| Formula | Space group | System | Functional | Result |
|---|---|---|---|---|
| Ca<sub>2</sub>Pt<sub>2</sub>In<sub>3</sub>Ga | No. 8 | - | r²SCAN | ΔH<sub>f</sub> -0.82 eV per atom |
| SrZnBr<sub>4</sub> | No. 88 | - | r2SCAN+rVV10 shifted to the HSE06 gap | direct optical absorption onset E<sub>onset</sub> at 1 μm⁻¹ 4.74 eV; computed absorption onset energy minus bandgap 0.04 eV; direct optical absorption onset E<sub>onset</sub> at 10 μm⁻¹ 5.28 eV; absorption coefficient at 589 nm from direct transitions 0.00 per μm; limiting efficiency of a 0.5-micrometre-thick solar cell based on the direct absorption spectrum 0.0 % |
| ScIrSb | No. 216 | 193Ir Mössbauer effect | r²SCAN | Ir Mössbauer shift δ (w.r.t. Ir metal) 0.34 mm/s; Mössbauer quadrupole splitting of iridium 0.00 mm/s |
| VWSe<sub>4</sub> | No. 187 | - | r2SCAN+rVV10 | density of states at the Fermi energy including spin-orbit interaction 0.08 per eV per atom |
| Y<sub>2</sub>BiPuO<sub>8</sub> | No. 65 | - | r²SCAN | m<sub>e</sub>* 11.00 m₀ |
| MgAgAl<sub>3</sub> | No. 11 | - | r²SCAN | V<sub>zz</sub> at the Mg nucleus 1.06 ×10²¹ V/m²; asymmetry parameter of the electric field gradient at Mg 0.90; Mg quadrupolar coupling magnitude 5.11 MHz; maximum magnesium nuclear quadrupole resonance (NQR) frequency 1.37 MHz; V<sub>zz</sub> at the Ag nucleus -1.29 ×10²¹ V/m²; asymmetry parameter of the electric field gradient at Ag 0.47 |
| AuIn<sub>6</sub>Bi<sub>2</sub> | No. 10 | - | r2SCAN+rVV10 | interband ε<sub>2</sub> at 3 eV 14; interband ε<sub>2</sub> at 5 eV 3.2 |
| C<sub>2</sub>H<sub>10</sub>Li<sub>2</sub>N<sub>2</sub>O<sub>8</sub>S<sub>2</sub> | No. 15 | - | r2SCAN+rVV10 | compression modulus 36 GPa |
| NaLi<sub>2</sub>AlF<sub>6</sub> | No. 146 | - | r²SCAN | ΔH<sub>f</sub> -3.44 eV per atom |
| IrTeI | P21/m | - | r2SCAN+rVV10 shifted to the HSE06 gap | computed absorption onset energy minus bandgap 0.21 eV; direct optical absorption onset E<sub>onset</sub> at 10 μm⁻¹ 1.76 eV; absorption coefficient at 589 nm from direct transitions 24 per μm; limiting efficiency of a 0.5-micrometre-thick solar cell based on the direct absorption spectrum 26.0 % |
| NaLiNi(PO<sub>4</sub>)F | No. 14 | - | HSE | computed band gap E<sub>g</sub> 5.75 eV |
| CaMg<sub>4</sub>Zn<sub>2</sub> | No. 136 | - | r²SCAN | unscreened Drude plasma energy 4.91 eV; minimum Drude plasma frequency over polarization directions 4.60 eV; lowest plasmon energy ħω_pl 11.04 eV; plasmonic figure of merit −ε′/ε″ at 633 nm 1.5; solar absorptance at zero transmittance 21 %; visible light transmittance of a 10 nm film 26 % |
| Ta<sub>4</sub>Nb<sub>5</sub>Pt<sub>2</sub> | No. 12 | - | r²SCAN | CIE L* 84; a* (CIELAB colour) -1; CIELAB yellow-blue coordinate b* 5; chroma C* 5 |
| AlSe (aluminum monoselenide) | No. 166 | - | r2SCAN+rVV10 shifted to the HSE06 gap | refractive index n (λ → ∞) 2.48; electronic contribution to the dielectric constant 6.13; refractive index at a wavelength of 589 nm 2.64; birefringence in the long-wavelength limit 0.093; birefringence at 589 nm 0.090; direct optical absorption onset E<sub>onset</sub> at 1 μm⁻¹ 3.00 eV |
| Ba<sub>5</sub>Nb<sub>2</sub>O<sub>10</sub> | No. 36 | - | HSE | computed band gap E<sub>g</sub> 4.17 eV |
| Tl2UO2(PO4)2 | P-1 | - | r²SCAN | computed min. direct gap (incl. SOC) 2.12 eV |